r²SCAN run on Al (aluminium) [Fm-3m, No. 225], (310) surface, slab t = 15.8 Å, (1×1) relaxed, layer spacing at cut d = 0.63 Å, Al site 2.44 Å below top atom finished: z − z_bulk (z along the outward surface normal) = -0.04 Å, in-plane displacement from the bulk position = 0.03 Å, QTAIM atomic charge = -0.05 e, minimum Al-Al distance = 2.736 Å
r²SCAN with semicore states run on amorphous 2:1:2 indium-gallium-zinc oxide, O atom (bonded to 3 In at 2.03 to 2.36 Å), quenched sample no. 4, free of defects (remark: such values missed their lab check; a learned potential made the glass) finished: oxygen-17 quadrupolar coupling C_Q = 5.00 MHz
ωB97X-D3(BJ) run on gaseous InF3(py), name: trifluoro(pyridine)indium finished: q_Hirshfeld(In) = 0.76 e, Hirshfeld charge per F atom = -0.38 e, Hirshfeld charge on the pyridine ligand = 0.36 e
r²SCAN run on amorphous 1:3:2 indium-gallium-zinc oxide, O atom (bonded to 2 In and 1 Ga; to 3 In and 1 Ga without the defect; 3.88 Å from the defect) at interstitial H (charge -1; as a hydroxyl; nearest metals Zn at 2.4 Å, Zn at 2.5 Å, Ga at 2.5 Å, Zn at 2.8 Å and In at 3.1 Å) (remark: such values missed their lab check; a learned potential made the glass; metals trap two of the electrons, and in HSE06 such forms are almost never as stable as charge +1; includes a lasting rearrangement of the glass) finished: oxygen-17 quadrupolar coupling C_Q = 2.79 MHz, η (EFG) = 0.48
r²SCAN on r²SCAN+rVV10 geometries run on OH/H-terminated Si(100)-(2×1) (one of each per dimer, all OH on the same side of the dimer row), N atom (bonded to 2 C and Ta; N-C 1.45 Å, N-Ta 2.06 Å; one of 4 alike) of intact adsorbed Ta(NMe2)5, adsorbed at an areal density of 0.85/nm² finished: ground-state q_Bader(N) = -1.26 e, final-state Bader charge of N, including the core-hole charge = -1.19 e, screening electrons gained by the adsorbate with the core hole (Bader count, which overstates charge transfer) = 0.12, range (max − min) of N 1s shifts over like atoms in the initial-state approximation = 0.13 eV
r²SCAN+rVV10//rev-vdW-DF2 run on elementary step cyclo[C(C(C)(CH2))CCHC(CH3)(O)CHCH]* + O* -> cyclo[C(C(C)(CH2))CCC(CH3)(O)CHCH]* + OH* on the Ru(10-11) surface (remark: not checked against measurements) finished: reaction energy with each species adsorbed separately = 0.45 eV
r²SCAN + T-matrix and Boltzmann transport run on B1 magnesium monoxide, zirconium replacing magnesium, N_defect = 1e20 cm^-3, charge state +2, free-carrier scattering omitted (remark: this method missed its lab check on dopants that give free carriers; the defect's scattering is probably a little low) finished: phonon thermal conductivity degradation (T = 300 K) = 27 %, defect-induced thermal resistivity at 300 K = 6.8 m K/kW
PBE0-D3(BJ)//ωB97X-D3(BJ) run on gas-phase dissociative electron attachment e⁻ + c-C4H3F5 → C4H3F4⁻ (SMILES F[C]1CC(F)C1(F)F) + F, parent molecule: 1,1,2,2,3-pentafluorocyclobutane (remark: not checked against measurements) finished: thermodynamic threshold energy at 0 K = 3.61 eV